Calculated properties

Formula; Space group; Method; Re εr at 633 nm wavelength; Imaginary part of the dielectric function at 633 nm
AgZn6Al3; P-3m1, trigonal; r2SCAN meta-GGA; -38; 27